Computed values

Task: estimate the r2SCAN+rVV10 on rev-vdW-DF2 geometries result for an ordered monolayer of the thiol C2H6S (R-SH → RS* + ½ H2, R = ethyl) on pristine TiN(100) (molecular coverage 3.2 nm⁻², 2 per periodic cell) (remark: this kind of calculation missed its lab check; such changes were mostly too negative).
Answer: overlayer-induced change in work function ΔW 0.93 eV

Task: estimate the ωB97M-V//ωB97X-D3(BJ) result for the gas-phase ion-pair formation e⁻ + GeCl3(OSiMe3) → GeCl2(OSiMe3)⁺ + Cl⁻ + e⁻ (remark: not checked against measurements).
Answer: 0 K thermochemical limit for the reaction 8.06 eV

Task: estimate the r2SCAN+rVV10 result for an Re monomer on Re(0001) (remark: this method missed its lab check on barriers).
Answer: adatom migration barrier for hopping in the most favourable direction 0.480 eV

Task: estimate the harmonic transition-state theory on r2SCAN+rVV10//rev-vdW-DF2 result for the elementary step CCOH* + * → CCO* + H* on Cu(111) (remark: the same calculation in rev-vdW-DF2 missed its lab check on barriers).
Answer: log10 k_fwd (s⁻¹) at 200 °C 8.1, log10 k_fwd (s⁻¹) at 300 °C 8.9, log10 k_fwd (s⁻¹) at 400 °C 9.6 and log10 of the backward rate constant in site⁻¹ s⁻¹ at 300 °C and unit coverages -1.7

Q: What does one-shot HSE06 on r2SCAN+rVV10 orbitals and geometries give for a substrate-free ZrO2 film 3 cation layers thick, cut parallel to the (110) plane of the tetragonal P42/nmc crystal (3.6 x 3.6 x 5.2 Å reference cell for hkl, uncovered surfaces) (remark: not checked against measurements)?
A: The polymorph energy of the bulk from which the slab was cut, measured from the monoclinic (P21/c) bulk is 96.6 meV per cation.

Task: estimate the CCSD(T)//ωB97X-D3(BJ) result for the gas-phase dissociative ionization e⁻ + SiF(NMe2) → Si(NMe2) + F⁺ + 2 e⁻ (remark: not checked against measurements).
Answer: 0 K thermochemical limit for the reaction 23.65 eV

Task: estimate the PBEsol + Landauer transport result for the CsCl-type RuAl Σ3 (111)[1-10] symmetric tilt boundary with P replacing Ru (segregant areal density 6.49 nm^-2) (remark: the same calculation in r2SCAN missed its lab check on pure metals' clean boundaries; the functionals differ widely on the added resistance; may not be converged).
Answer: increase in resistance-area product over the clean boundary -0.040 fΩ m², area-normalized resistance 1.46 fΩ m², average probability of electron reflection 67.0 % and Landauer conductance divided by cross-sectional area 0.4580 ×10¹⁵ S/m²

Q: What does r2SCAN+rVV10 give for Hf0.5Zr0.5O2:Sr (Pca2₁, 6.25% cation-site substitution, 3.12% of O sites vacant for charge balance) (cell and ions relaxed to zero stress, single Hf15Zr15Sr2O62 SQS cell, single-domain state, 1 along the long axis, 3 along P measured from the fluorite phase) (remark: not checked against measurements)?
A: The second-order elastic constant C44 is 87 GPa, the second-order elastic constant C55 is 78 GPa and the second-order elastic constant C66 is 105 GPa.